Computed values

Within DFT (r2SCAN), an O atom (bonded to 3 In and 1 Ga; 3.34 Å from the defect) at interstitial H (charge +1; as a hydroxyl; nearest metals Ga at 2.3 Å, In at 2.7 Å, In at 2.8 Å, Ga at 2.8 Å and In at 3.0 Å) in InGaZnO4 with an amorphous structure (remark: such values missed their lab check; a learned potential made the glass) is found to have a ¹⁷O NMR quadrupolar coupling parameter C_Q of 2.40 MHz and an EFG tensor asymmetry of 0.14.